Simulation summary

Calculations on zinc-blende aluminum arsenide (+3% [110] uniaxial strain, lateral dimensions fixed) with RS-DDH yield a calculated electronic band gap of 1.98 eV. In the lab, unstrained AlAs (F-43m) shows a band gap of 2.17 eV (298 K).
Calculations on Al$_{6}$Ga$_{2}$Mn (space group P$\bar{6}$2m) with r2SCAN-L yield a mean atomic volume of 15.4 Å³ per atom.